Calculated properties

Calculations on a substrate-free film of 8 cation layers cut parallel to (001) from crystalline GeO<sub>2</sub> of the α-PbO<sub>2</sub> structure type (Pbcn) (indices defined for lattice constants 4.3, 5.3, 4.8 Å, nothing adsorbed) with r²SCAN+rVV10 (remark: not checked against measurements) yield a surface stress along the cell's 4.30 Å edge (positive if tensile) of -2.87 N/m, a surface stress perpendicular to the cell's 4.30 Å edge (positive if tensile) of -2.30 N/m and a magnitude of the shear surface stress along the cell's 4.30 Å edge of 0.00 N/m.